Simulation summary

Formula  Space group  Case  Functional  Result
Li3O10Ti2V3  P-1, triclinic  -  HSE06  net moment 0.00 μB per atom
4H-SnS2  P63mc  (11-28) surface  r2SCAN+rVV10  surface energy 0.48 J/m²